formula & space group & case & theory & mean nearest-neighbour (NN) distance of indium for a coordination number of 6 [Å] & mean nearest-neighbour (NN) distance of tin for a coordination number of 6 [Å] \\
\hline
Ni4In3Sn3 & No. 10 & superlattice period 1 + 1 & r2SCAN & 2.729 & 2.730 \\